Crystal	Symmetry	Case	Method	Remark	Result
the reaction HMe-amd* → Me-amd* + H* on Al/Ni-terminated NiAl(110)	-	HMe-amd: N,N'-dimethylacetamidine, Me-amd: N,N'-dimethylacetamidinate	rev-vdW-DF2	this method missed its lab check	forward barrier Ea,fwd, referenced to the adsorbed reactant 0.52 eV; energy of the activated complex relative to the reactant in the gas phase -0.81 eV
Si(111) with a full layer of H, one on each top Si atom	-	etch step (*Si)GeI3 + H(g) → *Si• + GeHI3(g) (H• breaking the last Ge-Si back bond, from the Ge side), 1.15 nm² cell	HSE06-D3(BJ)//r2SCAN+rVV10 with a ωB97M-V cluster correction	not checked against measurements; its electronic state is in doubt	energy of the adsorbed products relative to the separated reactants, before desorption -0.88 eV; energy to desorb the gaseous product 0.64 eV
gas-phase dissociation Ta(NtBu)H⁻ → TaH⁻ + NtBu	-	-	ωB97M-V//ωB97X-D3(BJ)	not checked against measurements	E_diss at 0 K 6.09 eV
surface-fluorinated monoclinic HfO₂(001) bearing 7.6 bridging fluorine atoms per square nanometer	-	surface Hf atom (bonded to 4 O and 2 F, and to Cl of the adsorbate; 0.9 Å below the adsorbate-free surface's top heavy atom) beside reacted SiMe3Cl (split into C3H9Si (on O) and Cl (on Hf)), coverage 0.95 per nm²	HSE06 ΔSCF on r2SCAN+rVV10 geometries	its lab check passed, but had no case like this; one of several forms of this termination; the surface is metastable, as it has a lower form; other products may be lower; less sure for a transition metal in a compound	Hf 4f7/2 relative binding energy (substrate line set to zero) 0.54 eV
gaseous c-C4H3F5⁺	-	doublet, cation of: 1,1,2,2,3-pentafluorocyclobutane	ωB97X-D3(BJ)	-	least positive Hirshfeld partial charge among the fluorine atoms -0.04 e; most positive stockholder (Hirshfeld) charge of any F atom 0.04 e; least positive Hirshfeld partial charge on a single carbon atom bearing no hydrogen 0.24 e; highest Hirshfeld charge among C atoms not bonded to H 0.26 e; total Hirshfeld charge of the CH₂ moiety 0.17 e; total Hirshfeld charge of the CH moiety 0.18 e
hydroxylated (101) face of α-cristobalite SiO₂ with 4.9 OH nm⁻² present as single silanols	-	band of the Hf-O stretch of O bonded to Hf and Si (mixed with the O-Si stretch of SiH3 bonded to O; one mode per cell) at the reacting site after the step Hf-O-H* + SiH3(NiPr2) → Hf-O-SiH3* + HNiPr2 (earlier: HfCl4 binds at O-H and loses Cl as HCl, then H2O replaces the grafted group's Cl with OH, releasing HCl (three times)), 1.6 nm² cell	rev-vdW-DF2	such values missed their lab check in r2SCAN+rVV10; the product may have lower forms; less sure, as it couples to atoms that were held	band position (harmonic approximation) 381 cm-1
w-Ga₀.₇₅Sc₀.₂₅N:In with In at 8.33% of cation sites	-	stress-free, one quasi-random Ga32Sc12In4N48 cell	HSE06	this method missed its lab check	computed energy band gap (counting any defect levels) 3.31 eV
a single Co adatom on Cu(100) with Al in a quarter of its top layer	-	-	r2SCAN+rVV10	the added element's arrangement is assumed	energy change on exchange with a surface atom -0.210 eV
a-InGaZnO (In:Ga:Zn = 1:4:1)	-	Ga atom (bonded to 5 O; to 6 O without the defect; 2.27 Å from the defect) at an O vacancy (charge +2; the missing O was bonded to 1 In and 2 Ga; nearest metals Ga at 2.1 Å, Ga at 2.3 Å, Ga at 2.5 Å, In at 2.9 Å and Ga at 2.9 Å)	r2SCAN	such values missed their lab check; a learned potential made the glass	gallium-71 quadrupolar coupling C_Q 7.9 MHz; asymmetry ηQ of the quadrupole coupling tensor 0.76
slab model of the monoclinic Hf₀.₅Zr₀.₅O₂ (1̄01) surface (P21/c, free-standing, 8 cation layers)	-	Hf and Zr in alternate planes, at +1.5% biaxial strain, bare	r2SCAN+rVV10	the same calculation in HSE06 missed its lab check; the k-mesh can miss a band edge	bulk-referenced ionization potential (average of the two surfaces) 6.61 eV
4H-SiC(0001), with one OH on each top Si atom	-	MoF6 adsorbed, 0.98 nm² cell, gas at 10 Pa	transition-state theory on r2SCAN+rVV10	not checked against measurements; an electron probably moves on adsorption; on the hexagonally stacked one of this polytype's two terraces	log10 θeq of the intact molecule at 250 °C, neglecting reactions -8.2
gas-phase reaction As(OiPr)3 → AsH(OiPr)2 + Me2CO	-	-	transition-state theory on ωB97M-V//PBE0-D3(BJ)	not checked against measurements	log10 of the high-pressure-limit rate constant in s⁻¹ at 200 °C -10.1; log10 of the high-pressure-limit rate constant in s⁻¹ at 300 °C -6.1; log10 of the high-pressure-limit rate constant in s⁻¹ at 400 °C -3.2
bare TiN(100)	-	MoCl5 adsorbed on a full inhibitor layer of hexafluoroacetylacetone (enol) (bound by Hhfac → C5HO2F6* + ½ H2; 2.8 per nm²), 1.78 nm² cell, gas at 10 Pa	transition-state theory on r2SCAN+rVV10	not checked against measurements; the adsorbed precursor is ionized, so this holds only at about one per cell; with estimated vibrations	log10 θeq of the intact molecule at 400 °C, neglecting reactions -7.6
aqueous-phase silicon–oxygen bond cleavage by HF₂⁻ in hydrogen silsesquioxane modeled as the SiH₃–OSiH₃ cluster	-	3 further explicit waters, etchant at 1 mol/L, associative path	LC-ωPBE-D3(BJ)/SMD//B3LYP-D4	this method missed its lab check	Gibbs free energy of activation ΔG‡ at 25 °C for the greatest climb from the reactants or any previously reached minimum 64.2 kJ/mol; decadic logarithm of the Eyring–Polanyi rate per bond in s⁻¹ at 25 °C with etchant at 1 mol dm⁻³ 1.5
(336̄8)[11̄00] symmetric tilt GB in hcp Ru	-	-	r2SCAN	this method missed its lab check	grain boundary energy per unit area 2.053 J/m²; interfacial excess volume per unit area 0.32 Å
hexagonal SrNi₂Ge	#194	-	r2SCAN	not checked against measurements	open Fermi surface sheets as a percentage of total Fermi surface area 97 %; closed hole pocket share of the Fermi surface area 3 %
Mg–Ar pair (neutral atoms, isolated)	-	lowest electronic state found, relative to the separate atoms	scalar-relativistic r2SCAN	not checked against measurements	interaction energy at a separation of 0.125 Å 10895.9 eV; interaction energy at a separation of 0.15 Å 7984.0 eV; interaction energy at a separation of 0.2 Å 4639.9 eV; interaction energy at a separation of 0.25 Å 2917.4 eV; interaction energy at a separation of 0.3 Å 1965.7 eV; interaction energy at a separation of 0.35 Å 1406.7 eV
gas-phase dissociative ionization e⁻ + (SiMe2OMe)2O → CH3Si(O)(CH3)OSi(CH3)2OCH3⁺ (rearranged) + CH3 + 2 e⁻	-	parent molecule: 1,3-dimethoxytetramethyldisiloxane	ωB97M-V//ωB97X-D3(BJ)	not checked against measurements	0 K thermochemical limit for the reaction 8.78 eV
SiCl₃N(CH₃)₂ on the mixed cobalt/silicon-terminated CoSi (100) surface	-	-	detailed balance with unit sticking on optB88-vdW//rev-vdW-DF2	the same calculation in rev-vdW-DF2 missed its lab check on binding energies; an adsorbed state has a lower form, perhaps behind a barrier	log10 of the rate constant for desorption in s⁻¹ at 200 °C 6.6; log10 of the rate constant for desorption in s⁻¹ at 300 °C 8.5; log10 of the rate constant for desorption in s⁻¹ at 400 °C 9.8
gas-phase dissociative ionization e⁻ + i-C3F7OCH3 → CH3OC(CF3)2⁺ + F + 2 e⁻	-	parent molecule: heptafluoroisopropyl methyl ether	B2GP-PLYP-D3(BJ)//ωB97X-D3(BJ)	this method's mean absolute error is over its lab check's limit	0 K thermochemical limit for the reaction 12.75 eV
aqueous conversion of [Pb(NO3)(H2O)4]⁺ (roughly square pyramidal, singlet, ligand bound by 1 O) to [Pb(NO3)(H2O)4]⁺ (pentagonal pyramidal, singlet, ligand bound by 2 O)	-	ligand, in any protonation state: nitrate	ωB97M-V/SMD//B3LYP-D4 with no outer waters	not checked against measurements	standard Gibbs energy difference (products − reactants) at 25 °C -9.8 kJ/mol
H interstitial in low-density amorphous InGaZnO₄ (4.75 g/cm³)	-	168-atom sample no. 6	r2SCAN + transition-state theory	a learned potential made the glass; the activation energy is too high, to judge by measurements	Ea of defect diffusion in charge state +1, 100–400 °C 1.43 eV; log10 of the Arrhenius prefactor of the diffusivity in cm²/s for charge +1 between 100 and 400 °C -1.6
Zn–Sb pair (neutral atoms, isolated)	-	lowest electronic state found, relative to the separate atoms	scalar-relativistic ωB97M-V	not checked against measurements	interaction energy at a separation of 2.2 Å 0.627 eV; interaction energy at a separation of 2.4 Å 0.156 eV; interaction energy at a separation of 2.6 Å -0.104 eV
one Bi atom on free-standing graphene with a four-atom vacancy (one C plus its three nearest neighbours removed) whose 6 rim atoms each carry one H	-	-	r2SCAN+rVV10	this method missed its lab check; may not be converged	E_ads at the most favorable site, referenced to the isolated atom, positive for binding 0.31 eV; ETS (through-sheet penetration, free atom = 0) 1.11 eV; energy of the Bi atom at its global minimum site, bulk Bi as reference 2.24 eV; energy relative to bulk Bi at the transition state for passing through 3.65 eV; relative energy of the deepest site (zero: adatom on pristine sheet) -0.13 eV; energy relative to an adatom on the pristine sheet at the transition state for passing through 1.29 eV
gaseous NbO(OMe)2⁻	-	singlet, anion of: dimethoxooxoniobium	B2GP-PLYP-D3(BJ)//ωB97X-D3(BJ)	-	S–T gap E_triplet − E_singlet (without ZPVE) 0.55 eV
Zr substituting for Al at the 180° domain wall on (112̄0) in wurtzite AlN	-	the armchair inversion boundary, charge +1, one defect per 107 Å² of wall, wall moving held flat	PBEsol on r2SCAN+rVV10 geometries	not checked against measurements; uncorrected for its images' field, which can attract the wall	easier-direction activation barrier for a domain-wall step across the defect 1.587 eV; energy barrier for the domain wall to step through the defect in the harder direction 1.587 eV; Ea for domain-wall motion past the defect (overall, easy direction) 1.949 eV; overall activation energy for the domain wall to cross the defect, harder direction 1.949 eV
gas-phase ion-pair dissociation e⁻ + AlCl(OH) → Al(OH)⁺ + Cl⁻ + e⁻	-	-	ωB97M-V//ωB97X-D3(BJ)	not checked against measurements	0 K thermochemical limit for the reaction 8.31 eV
the gas-phase dissociative ionization e⁻ + MoCl5(AsH3) → MoCl4(AsH3) + Cl⁺ + 2 e⁻	-	-	ωB97M-V//ωB97X-D3(BJ)	not checked against measurements	0 K thermochemical limit for the reaction 14.60 eV
Mo(110) (clean surface)	-	S atom (bonded to H and C, and to 2 Mo of the surface) of intact adsorbed BuSH, coverage 0.89 per nm²	PBEsol ΔSCF on r2SCAN+rVV10 geometries	not checked against measurements; at best metastable, as a reacted form is lower	core-level S 2p3/2 binding-energy shift (relative to S bonded to H and C in gaseous BuSH, after adding the adsorbate-free surface's work function) -0.36 eV
a-SiN:H ([H] = 20 at.%, cell composition Si₄₄N₆₂H₂₆)	-	one He atom, at one cell's lowest site, centred 2.11 Å from the nearest atom of the undisturbed glass, closest contact He to H 2.13 Å	r2SCAN+rVV10	not checked against measurements; the glass is a bond-switching model	ΔE_sol (free gas → dissolved state, negative if exothermic) 0.05 eV; change in zero-point energy on dissolution 0.03 eV
the gas-phase reaction [Bi(OEt)3]2 → 2 Bi(OEt)3	-	-	a collision-limit estimate on ωB97M(2)//PBE0-D3(BJ)	not checked against measurements	upper limit of log10 k∞ (k∞ in s⁻¹) at 200 °C 11.0; upper limit of log10 k∞ (k∞ in s⁻¹) at 300 °C 12.7
WH₂F⁻ + F dissociation channel of electron attachment to an isolated WH₂F₂ molecule	-	-	r2SCAN-D4//ωB97X-D3(BJ)	not checked against measurements; a ground state's spin is unsure	0 K thermochemical limit for the reaction 4.87 eV